- SnSb2Br2 [R-3m], start: r²SCAN: derived from G0W0@r2SCAN distance of the one-shot GW band gap from 0.95 eV 0.09 eV